Computed values

[HSE06 on r²SCAN geometries] InGaZnO4 quenched into the amorphous state at 270 K ps⁻¹, O atom (bonded to 3 In and 1 Ga at 1.86 to 2.23 Å), pristine, quenched model 1 (remark: such values missed their lab check; a learned potential made the glass): ¹⁷O quadrupolar coupling constant C_Q = 1.89 MHz